Computed values

Sc2Ru3Al (Cmmm), (010) surface, 13.1 Å film / r²SCAN+SOC / mean density of states in a window of roughly ±0.2 eV centred on EF 0.865 states/eV per atom
Ti2Sn2S5Se3 (Cm, monoclinic) / DFT-r2SCAN / cell length a 12.63 Å / unit-cell edge length b 7.464 Å / cell length c 7.125 Å